First-principles data

LaGa6 (P4/mmm)
functional: HSEsol
calculated bandgap: 0.0 eV

LiNbO3-type ZnTiO3, -4.5% [0001] uniaxial strain
functional: r2SCAN meta-GGA
volume per atom: 10 Å³/atom

Mg2HgZn3O6 (P3m1)
functional: DFT (PBEsol)
volume per atom: 13 Å³/atom

Ga2GeSe (I-42d), at 4 GPa
functional: PET-OMat-S (machine-learned potential)
volume per atom: 23 Å³/atom